Computed values

[r2SCAN+rVV10] intermetallic Ba₂SnBi₂ (#71): E_f = -0.87 eV/atom